Calculations on isolated Si adatom on an unsupported 1T-SnS₂ monolayer with DFT-HSE06 (remark: the same atoms are lower as another defect; such sites, shapes and spins missed their lab check) yield a perpendicular height of the Si atom above the sheet's outermost atomic plane for q = +1 of 0.22 Å, a Bader charge of Si for the defect in charge state +1 of 1.42 e, a total spin magnetisation (q = 0) of 0.0 Bohr magnetons, a d_min(Si–S) in charge state 0 of 2.52 Å, a perpendicular height of the Si atom above the sheet's outermost atomic plane for q = 0 of 0.70 Å and a Bader charge of Si for the defect in charge state 0 of 0.83 e.